Calculated properties

Q: What does r2SCAN+rVV10 give for CsAuS (Cmcm)?
A: The S quadrupolar coupling magnitude is 20.3 MHz and the highest S NQR frequency is 10.2 MHz.

Q: What does r2SCAN+rVV10 give for BaPbMgBr₆ (P-31c)?
A: The Br quadrupolar coupling magnitude is 96.0 MHz and the highest Br NQR frequency is 48.1 MHz.

Q: What does r2SCAN+U+rVV10 give for MnI2 (P-3m1)?
A: The I quadrupolar coupling magnitude is 70.3 MHz and the highest I NQR frequency is 21.1 MHz.

Q: What does r2SCAN+rVV10 give for CsEuS₂ (P6₃/mmc)?
A: The S quadrupolar coupling magnitude is 2.61 MHz and the highest S NQR frequency is 1.30 MHz.

Q: What does DFT-r2SCAN give for BaMgAlGe2 (I-4m2)?
A: The Mg quadrupolar coupling magnitude is 0.346 MHz, the highest Mg NQR frequency is 0.104 MHz, the electric field gradient (EFG) Vzz at aluminum nuclei is 0.64 ×10²¹ V/m², the quadrupole asymmetry parameter for aluminum is 0.00, the Al quadrupolar coupling magnitude is 2.26 MHz and the highest Al NQR frequency is 0.678 MHz.

Task: estimate the DFT-r2SCAN result for SrScZn2 (P4/mmm).
Answer: Sc quadrupolar coupling magnitude 16.8 MHz, highest Sc NQR frequency 3.61 MHz, electric field gradient (EFG) Vzz at zinc nuclei -1.54 ×10²¹ V/m², quadrupole asymmetry parameter for zinc 0.00, Zn quadrupolar coupling magnitude 4.53 MHz and highest Zn NQR frequency 1.36 MHz

Task: estimate the r2SCAN+rVV10 result for VHBrCl₆ (P1).
Answer: H quadrupolar coupling magnitude 0.160 MHz, highest H NQR frequency 0.121 MHz, electric field gradient (EFG) Vzz at bromine nuclei 125 ×10²¹ V/m², quadrupole asymmetry parameter for bromine 0.04, Br quadrupolar coupling magnitude 934 MHz and highest Br NQR frequency 467 MHz

Q: What does r2SCAN+rVV10 give for C₃₂H₂₀Co₂N₂O₈ (C2/m)?
A: The Co quadrupolar coupling magnitude is 86.3 MHz and the highest Co NQR frequency is 18.5 MHz.